Computed values

According to optB88-vdW, Mo1 S4 Ta1 (#12) (under uniaxial strain of +1.5% in the [010] direction) (remark: doubtful) has a N(E) within ~0.4 eV of E<sub>F</sub> of 0.423 states/eV per atom.

At the PBE+D3(BJ) level, NbW3Se4Te4 (Pm) (+1.5% shear strain between [010] and [100]) (remark: doubtful) shows a N(E) within ~0.4 eV of E<sub>F</sub> of 0.317 states/eV per atom.

According to r2SCAN meta-GGA, Ba2 Ge4 Ni5 (#12) (under biaxial strain of -1.6% in the (010) plane) has a N(E) within ~0.4 eV of E<sub>F</sub> of 0.553 states/eV per atom, an elastic strain energy of 5.156 meV/atom and an average of the two in-plane principal stresses (tension taken as positive) of -2.727 GPa.

According to GGA-PBEsol, HfZr7N8 (C2/m) (-2.25% biaxial strain in the (001) plane) has a N(E) within ~0.4 eV of E<sub>F</sub> of 0.303 states/eV per atom, an elastic strain energy of 18.27 meV/atom and an average of the two in-plane principal stresses (tension taken as positive) of -11.44 GPa.